| Formula | Symmetry | System | Method | Remark | Result |
|---|---|---|---|---|---|
| Co3RuNi4Si4 | P-1 | - | SevenNet-l3i5 (machine-learned potential) | doubtful: it relaxed to a cell whose proportions differ from the given one's by over 8% | average volume per atom 11.4 A^3/atom |
| vanadium(II) selenide | Cmcm, #63 | +3% [010] uniaxial strain | DFT-PBEsol | - | calculated electronic band gap 0.23 eV |
| IrCo3Ag | R3m, #160 | - | SevenNet-l3i5 (machine-learned potential) | - | enthalpy of formation 0.19 eV per atom |
| Cd7ZnS6Se2 | P3m1, #156 | - | SevenNet-0 (machine-learned potential) | - | min. optical phonon freq. at Γ (imag. as negative) 13.52 1/cm |